DFT results

Formula, Space group, System, Functional, Calculated lowest direct bandgap [eV]
Sb3AsS6, P2_1/m, -, HSEsol, 0.872
CsPdBr3(010), C2/m, 16.1 Å thick film, hybrid DFT (HSE06), 2.796
Li2AcBS4, I-42m, "(100) surface, 6.3 Å film", MS0, 2.507
P2WO8, P-3m1, -, HSEsol, 3.073